| formula | space group | case | functional | a-axis length [Å] | unit cell dimension c [Å] | average of the 2 shortest interatomic distances from the doping site [Å] | atomic volume change ΔΩ/Ω_0 [%] |
|---|---|---|---|---|---|---|---|
| MnNbBr6 | P-31m | point defect S_Br, 5.56% S-doped | rev-vdW-DF2 | 6.550 | 6.129 | 2.328 | -0.585 |